DFT results

r²SCAN predicts that ScMnGe2 (Pbam) has a largest site-resolved magnetic moment of 3.23 μB, a net magnetization of 0.00 T, a magnitude of the spin polarisation of the Fermi-level density of states of 0.00 % and an energy gain of the FM state over the most stable alternative spin configuration of -32 meV per magnetic atom.

r²SCAN gives UPt3B (#99) (remark: the magnetic order is undecided) a largest site-resolved magnetic moment of 2.07 μB, a net magnetization of 0.35 T and a magnitude of the spin polarisation of the Fermi-level density of states of 14 %.